| Formula | Space group | Method | Mean Bader basin volume (Ba) [Å³] | Mean Bader basin volume (Pt) [Å³] | Mean Bader basin volume (Ga) [Å³] |
|---|---|---|---|---|---|
| BaPtGa4 | Pmma | r2SCAN meta-GGA | 27.4 | 23.9 | 19.7 |